First-principles data

At the PBEsol level, Cl diffusion along the coincidence interface of Ir(111) with bcc Ta(110) (matched at 6:5 surface cells, rotated by 19.5°, Ta strained by 0.8% and -1.3%) (remark: the same calculation in r2SCAN missed its lab check; an idealized interface; metastable, as the host can rebuild around the defect) shows an energy barrier for migration along [1̄01] of the pair formed by Cl on an Ir site and an Ir vacancy of 2.84 eV and an energy barrier for migration along [12̄1] of the pair formed by Cl on an Ir site and an Ir vacancy of 3.17 eV.